DFT results

SnSSe (P3m1), P3m1 order with 20% unlike pairs; LDA (remark: doubtful: it includes the strain energy of another functional's geometry); energy difference ΔE with respect to the P3m1 arrangement having 40% dissimilar-atom pairs: 0.077 meV atom⁻¹
trigonal WNb₂TaC₂ (P3m1, No. 156), P3m1 order with 20% unlike pairs; optB86b-vdW (remark: doubtful: it includes the strain energy of another functional's geometry); energy difference ΔE with respect to the P3m1 arrangement having 40% dissimilar-atom pairs: -1.880 meV atom⁻¹